DFT results

ion-pair production in the gas phase (e + Se(NCO)2 → Se(NCO)⁺ + NCO⁻ + e) by B2GP-PLYP-D3(BJ)//ωB97X-D3(BJ) (remark: not checked against measurements) => thermodynamic threshold energy at 0 K 7.95 eV
interstitial H near the Si3N4/Si(001) interface, 1.3 Å from interface 2 in a-Si3N4, bonded to 1 N for q = +1 and to 1 Si for q = -1 by TASK (remark: one site in one model; its depth differs with its charge; the same calculation in HSE06 missed its lab check) => thermodynamic transition level ε(+1/-1) relative to the Si valence band maximum 1.00 eV
Si3N4 capped with SiO2, O atom (bonded to 2 Si at 1.67 Å and 1 Na at 2.37 Å; bonded to the added Na; 4.3 Å into the amorphous SiO2 from the interface) at interstitial Na (charge +1; 2.9 Å into the amorphous SiO2 from the interface) in a stack by HSE06 ΔSCF (remark: atoms' shifts narrowly missed their lab check; one small model of the interface) => O 1s BE shift vs. the same atom without the defect 1.10 eV
wurtzite AlN with Ca on 8.33% of the cation sites and Sn on 8.33% of the cation sites, stress-free, one quasi-random Al40Ca4Sn4N48 cell by PBEsol (remark: the same calculation in r2SCAN+rVV10 missed its lab check) => basal-plane high-frequency permittivity ε∞,11, 3 ∥ c 4.98, high-frequency dielectric constant parallel to the c axis 5.24
gas-phase dissociative ionization e⁻ + SnMeBr2 → SnBr2⁺ + CH3 + 2 e⁻ by ωB97M-V//ωB97X-D3(BJ) (remark: not checked against measurements) => thermodynamic threshold energy at 0 K 10.51 eV
LiTaO3 [R3c, no. 161], LiNbO3-type, uniaxial tension along [10-11], other stress components relaxed by r²SCAN => Li-O bond length (most elongated bond of this type) under a tensile strain of 10% 2.652 Å, Li-O bond length (most elongated bond of this type) under a tensile strain of 12.5% 2.957 Å
gas-phase reaction SnCp2 → SnCp + Cp by PBE0-D3(BJ) => shortest Sn-C distance to the leaving group in the reactant geometry 2.527 Å, longest Sn–C distance to the leaving group in the reactant 2.865 Å, total Wiberg-Mayer bond order to the leaving ligand 0.97, Q_Bader(L), L = leaving ligand, reactant geometry -0.51 e, electronic bond dissociation energy without fragment relaxation 311 kJ mol⁻¹
monoclinic (P21/c) ZrO2 with Ba on 6.25% of the cation sites and Mo on 6.25% of the cation sites, stress-free, one quasi-random Zr28Ba2Mo2O64 cell by r2SCAN+rVV10 (remark: the monoclinic phase is strongly distorted) => effective coordination number of oxygen 3.0, average bond length lav of O 2.104 Å
amorphous InGaZnO_x (In/Ga/Zn molar ratio 3/1/1), O atom (bonded to 2 In and 1 Ga; to 2 In, 1 Ga and 1 Zn without the defect; 3.53 Å from the defect) at interstitial H (charge -1; as H on metal; nearest metals In at 1.8 Å, In at 2.2 Å, Ga at 2.9 Å, In at 3.0 Å and Zn at 3.7 Å) by r²SCAN (remark: such values missed their lab check; a learned potential made the glass; usually not the lowest form at this charge; includes a lasting rearrangement of the glass) => C_Q(¹⁷O) 4.31 MHz, asymmetry ηQ of the quadrupole coupling tensor 0.15
rutile GeO2 [P4_2/mnm, no. 136], S atom occupying an O lattice site by DD-RSH-CAM => shortest S–O separation, defect charge +2 1.63 Å, S off-site displacement, q = +2 0.56 Å, shortest S–Ge separation, defect charge +1 2.17 Å, S off-site displacement, q = +1 0.10 Å, shortest S–Ge separation, defect charge 0 2.12 Å, S off-site displacement, q = 0 0.28 Å
OH⁻-mediated Ga–P bond scission in the GaP model cluster Ga(OH)2(H2O)-PH2 in water, no further explicit waters, etchant at 1 mol/L, an alternative to the lowest path found, hydrolysis by PBE0-D3(BJ)/SMD//B3LYP-D4 (remark: this method missed its lab check; the metal has fewer neighbors than in many solids, so may react far more easily than its film; the metal may hold too few waters; with so few waters the separated reactants lie too high, so the etchant seems too reactive; ωB97M-V's barriers on metals are below measured ones) => Gibbs free energy barrier at 25 °C (largest rise from the reactants or any preceding minimum) 119.0 kJ mol⁻¹
cation–anion codoped Pca2₁ Hf0.5Zr0.5O2 (Al on 3.12% of cation sites, F on 1.56% of anion sites), mechanically free, single Zr16Hf15AlO63F SQS, monodomain, long axis as 1, polarization as 3, sign of P taken from the fluorite reference by HSE06 (remark: not checked against measurements) => piezoelectric tensor component d33 -1.6 pm/V, piezoelectric tensor component d31 -5.4 pm/V, piezoelectric tensor component d32 -1.9 pm/V, piezoelectric tensor component d15 -5.3 pm/V, piezoelectric tensor component d24 6.1 pm/V, piezoelectric strain coefficient d33,f of a laterally clamped film, along c -3.42 pm/V
the gas-phase dissociative ionization e⁻ + HfCl3(O2CH) → HfCl3⁺ + O2CH + 2 e⁻ by ωB97M-V//ωB97X-D3(BJ) (remark: not checked against measurements) => thermodynamic threshold energy at 0 K 13.46 eV
gas-phase reaction GaF2(OH) → GaF2 + OH by a collision-limit estimate on r2SCAN-D4//PBE0-D3(BJ) (remark: not checked against measurements) => upper limit of log10 k∞ (k∞ in s⁻¹) at 200 °C -26.2, upper limit of log10 k∞ (k∞ in s⁻¹) at 300 °C -18.5, upper limit of log10 k∞ (k∞ in s⁻¹) at 400 °C -13.2
amorphous In-Ga mixed oxide with a molar In-to-Ga ratio of 1:1, O atom (bonded to 2 In and 1 Ga at 1.91 to 2.12 Å), quenched, defect-free, sample ID 2 by HSE06 on r2SCAN geometries (remark: such values missed their lab check; a learned potential made the glass) => C_Q(¹⁷O) 6.22 MHz
otherwise clean Si(001)-2×1, with one Sb atom just under the site, reaction H* + H* → H2(g) (recombinative desorption) at the two atoms of one dimer (Si-H and Si-H), 2.36 nm² cell by r2SCAN+rVV10 (remark: this method missed its lab check on barriers; a lower path may exist) => barrier height 2.60 eV, energy barrier of the reverse surface reaction, from adsorbed products 0.53 eV
beta-Ga2O3 [C2/m, no. 12], O-site vacancy complexed with an interstitial H atom, at the O site with 3 Ga neighbors (average distance 1.91 Å), spin moment 1 μB in the +2 charge state and 0 μB in the +1 charge state, with the +2 charge state in a metastable structure by HISS (remark: one charge is never the lowest (negative U); the pair isn't bound at some charges; the host also self-traps holes; such barriers missed their lab check, and real ones can be far lower) => classical h⁺ capture barrier (CCD curve crossing, q_initial = +1) 0.15 eV
slab model of the monoclinic HfO2 (-111) surface (P21/c, free-standing, 5 cation layers), F substituted for O at 2 F per O, 1 O replaced per 44 Å² on each face by r2SCAN+rVV10 (remark: not checked against measurements; the k-mesh can miss a band edge) => two-surface average ionization energy (IE) 7.45 eV, electron affinity referenced to the mean vacuum level of the two surfaces 2.75 eV, calculated electronic band gap (counting any surface states) 4.70 eV
doubly H-occupied O vacancy in amorphous indium zinc oxide (In/Zn = 5/1), mean across sites by DD-PBE0 (remark: a learned potential made the glass; not checked against measurements) => reaction energy per H for filling the vacancy from H2 gas (negative = favorable), charge state +2 when empty and 0 when filled, Fermi level at the CBM 0.39 eV, reaction energy per H for filling the vacancy from H2 gas (negative = favorable), charge state 0 when empty and 0 when filled, Fermi level at the CBM 0.05 eV
YAG (Y3Al5O12), Hf atom occupying an Al lattice site, 16a site, 6-fold coordinated by O, average neighbour distance 1.92 Å, at the chemical potentials giving the lowest formation energy, μ_Hf = -0.76 eV and μ_Al = -0.39 eV referenced to the elements by r2SCAN with HSE06 band edges (remark: not checked against measurements) => formation energy E_f of the defect with charge +1 for a Fermi level at the top of the valence band -4.22 eV, formation energy for EF in the middle of the band gap -1.09 eV
indium-doped wurtzite GaN (8.33% of cation sites), (0001)-oriented film at +3% biaxial strain, single Ga44In4N48 special quasirandom structure by r2SCAN+rVV10 (remark: not checked against measurements) => kt^2 4.4 %
bare Au(111) surface, ordered monolayer of the phosphonic acid C6H7O3P (R-PO(OH)2 → RPO3H* + ½ H2, R = phenyl) by optB88-vdW on rev-vdW-DF2 geometries (remark: not checked against measurements; without the herringbone reconstruction; a small difference, which magnifies errors) => ΔE_rxn per additional molecule for a coverage change from 3.43 to 3.92 nm⁻² (exothermic if negative) -1.4 eV, ΔE_rxn per additional molecule for a coverage change from 3.92 to 4.58 nm⁻² (exothermic if negative) -2.1 eV
the reaction Ta(CH3)3Cl2* → Ta(CH3)2Cl2* + CH3* on Si-terminated TaSi2(10-12) by r2SCAN+rVV10//rev-vdW-DF2 (remark: the same calculation in rev-vdW-DF2 missed its lab check) => activation energy from the adsorbed reactant 0.32 eV, transition-state energy relative to the gas-phase reactant -0.94 eV
MgO (halite structure), (001)-oriented film under +1% biaxial strain, space group I4/mmm by PBEsol (remark: not checked against measurements) => calculated electronic band gap 4.50 eV
the gas-phase oxidative addition PtCl2(CO)2 + SiH2Cl2 → PtH(SiHCl2)Cl2(CO)2 by CCSD(T)//ωB97X-D3(BJ) (remark: the same calculation in ωB97M-V missed its lab check on transition metals' reaction enthalpies) => molar reaction enthalpy ΔrH at T = 298 K 11.8 kJ mol⁻¹
tetragonal (P4mm) KNbO3(001) sandwiched between short-circuited V(001) electrodes, 17 cation layers, NbO2-terminated, bcc V strained to match the film, abrupt interfaces, single domain by LDA on r2SCAN+rVV10 geometries (remark: the same calculation in HSE06 missed its lab check; the electrode is strained by up to 5.8%; sensitive to spin; carriers spilled into the film in r2SCAN+rVV10, so barriers and fields reflect a pinned band edge, not the interface) => n-type Schottky barrier with polarisation pointing away from the interface 0.33 eV, electron SBH at the interface on the head side of the polarization vector -0.35 eV, hole Schottky barrier height with polarization pointing away from the interface 1.19 eV, Φp (P pointing toward the interface) 1.87 eV
acac ligand loss from Al(N(CH3)2)2(acac)* to give Al(N(CH3)2)2* and acac* on the Al/Ir termination of IrAl(110), acac: acetylacetonate by rev-vdW-DF2 (remark: the saddle has no imaginary mode on a rigid slab; the barrier may be too low, as DFT didn't follow the whole path) => Al-O bond length in the transition state (breaking bond) 2.42 Å, total net Bader charge of the adsorbed species in the TS geometry -0.47 e, ΔZPE‡ (forward) -0.08 eV
Ca/V co-substituted wurtzite AlN with cation-site fractions of 16.7% Ca and 8.33% V, zero stress, one Al36Ca8V4N48 SQS supercell, coherent switching path through the planar layered-hexagonal structure by HSE06 on r2SCAN+rVV10 geometries (remark: not checked against measurements) => energy barrier for polarization reversal 238.8 meV per formula unit
clean Mo(110) surface, tetrakis(dimethylamido)hafnium adsorbed on a full inhibitor layer of bis(dimethylamino)dimethylsilane (bound by SiMe2(NMe2)2 → SiC6H17N2* + ½ H2; 2.0 per nm²), less one molecule per cell,, surface cell area 1.54 nm² by transition-state theory on r2SCAN+rVV10 (remark: not checked against measurements; the inhibitors move aside, over an unknown barrier; with estimated vibrations) => Arrhenius activation energy of molecular desorption at 250 °C 1.53 eV, log10 of the attempt frequency for molecular desorption in s⁻¹ at 250 °C 23.1, log10(k_des/s⁻¹) for molecular desorption at 150 °C 4.9, log10(k_des/s⁻¹) for molecular desorption at 250 °C 8.4, log10(k_des/s⁻¹) for molecular desorption at 350 °C 10.7
AlMe3 adsorbed on bare anatase TiO2(001), undissociated, 0.78 molecules/nm² by HSE06-D3//r2SCAN+rVV10 (remark: not checked against measurements; the real surface's reconstruction is left out; counts from the monomer, though the vapour can be largely dimers; at best metastable, as a reacted form is lower in r2SCAN+rVV10; a bond of the surface opens) => electronic adsorption energy ΔE_ads, exothermic negative -2.73 eV
α-cristobalite SiO2(101) with 4.9 Q3 silanols (single Si-OH) per nm², reaction O-Si(nPr)(OMe)2* + H → O-Si(nPr)(OMe)* + MeOH (ligand's removal by a hydrogen atom; following O-H* + Si(nPr)(OMe)3 → O-Si(nPr)(OMe)2* + MeOH; the grafted Si is bonded to one O of the surface), 1.63 nm² supercell by ωB97M-V//r2SCAN+rVV10 with a CCSD(T) cluster correction (remark: not checked against measurements) => activation energy with respect to the adsorbed reactant 1.68 eV, saddle-point energy relative to the separated reactants 1.69 eV, energy barrier of the reverse surface reaction, from adsorbed products 1.03 eV, max(Ej − Ei) over all states i and later states j of the reaction path, including the desorbed state 1.69 eV
clean (110)-oriented NiAl surface, O atom (bonded to C, and to Al of the surface) of intact adsorbed EtCOOH, adsorbate coverage of 1.08 per nm² by r2SCAN on r2SCAN+rVV10 geometries => ground-state q_Bader(O) -1.36 e, Bader atomic charge q(O) in the core-hole final state, hole charge counted -0.83 e, Bader electrons gained by the adsorbate upon core-hole creation (overestimates the charge transfer) 0.61